At the ωB97X-D3(BJ) level, gaseous TaFCl (name: chlorofluorotantalum) (remark: a ground state's spin is unsure) shows a Hirshfeld charge on the Ta atom of 0.45 e, a Hirshfeld charge on the F atom of -0.24 e, a Hirshfeld charge on the Cl atom of -0.20 e, a Hirshfeld spin population on the Ta atom of 2.96, a Hirshfeld spin population on the F atom of 0.01 and a Hirshfeld spin population on the Cl atom of 0.03.
According to ωB97X-D3(BJ), gaseous TaCl5(C2H4) (name: pentachloro(ethylene)tantalum) has a Hirshfeld charge on the Ta atom of 0.58 e, a least positive Hirshfeld charge on one Cl atom of -0.15 e, a most positive Hirshfeld charge on one Cl atom of -0.07 e and a Hirshfeld charge on the ethylene ligand of 0.09 e.